DFT results

crystal & symmetry & case & method & remark & result \\
\hline
PdSeI$_{2}$ & P$\bar{1}$ & - & DFT (PBEsol) & - & formation enthalpy -0.3 eV atom⁻¹ \\
HfZr$_{5}$TiN$_{7}$ & Cm & P atom occupying a N lattice site (P$_{\mathrm{N}}$) (site 2 of 7), sublattice concentration 1/21 & v2-sregTM & - & N(E) within ~0.4 eV of E$_{F}$ 0.354 states/eV per atom \\
Ag$_{7}$Cu$_{3}$ & P4/mmm & - & PET-MAD-S 1.6 (machine-learned potential) & - & formation enthalpy 0.0 eV atom⁻¹ \\
MgCd$_{3}$SeTe$_{3}$ & P3m1 & (11$\bar{2}$0) slab, t$_{film}$ = 11.3 Å & HISS & doubtful: it includes the strain energy of another functional's geometry & surface energy 0.3 J/m^2 \\
V$_{4}$MoRh$_{5}$ & P4/mmm & Ti atom occupying a vanadium lattice site (Ti$_{\mathrm{V}}$) (site 1 of 2), with 12.5% titanium & HSE06 hybrid DFT & - & N(E) within ~0.4 eV of E$_{F}$ 0.782 states/eV per atom \\
Hf$_{2}$Nb$_{4}$CN$_{5}$ & P3m1 & neutral N vacancy (V$_{\mathrm{N}}$) (site 4 of 5), calculated in a cell of 48 atoms & HSE06 hybrid DFT & - & N(E) within ~0.4 eV of E$_{F}$ 0.293 states/eV per atom \\
Ca4Mg3 & R-3 & (11-20) surface, 14.9 Å film & BEEF-vdW & - & N(E) within ~0.2 eV of E$_{F}$ 1.025 states/eV per atom \\
BaSrAl$_{4}$O$_{8}$ & P$\bar{3}$1m & neutral Sr self-interstitial (Sr$_{\mathrm{i}}$), calculated in a cell of 42 atoms & DD-PBE0 & - & calculated width of the largest electronic gap close to E$_{F}$ 6.159 eV; calculated energy separation between the highest filled and lowest empty states 1.633 eV \\
LaPtInGa$_{2}$ & P4/nmm & neutral Pt vacancy (V$_{\mathrm{Pt}}$), calculated in a cell of 30 atoms & r2SCAN+SOC & - & N(E) within ~0.4 eV of E$_{F}$ 0.403 states/eV per atom \\
Cs$_{2}$MnSe$_{2}$ & Ibam & P atom occupying a Se lattice site (P$_{\mathrm{Se}}$), sublattice concentration 1/12 & r2SCAN meta-GGA & not the ground state & lattice parameter a 7.578 Å; b-axis lattice constant 14.48 Å; c lattice constant 6.759 Å; mean dopant-site bond length (CN = 2) 2.397 Å; atomic volume change ΔΩ/Ω$_{0}$ -0.452 % \\
TiBi & P4/nmm & sheet, 1 layer & SCAN+rVV10 & - & work function 4.5 eV \\
YTaO4 & I41md & (110) surface, 4.9 Å film & MS2 & doubtful: it includes the strain energy of another functional's geometry & surface energy 0.7 J/m^2 \\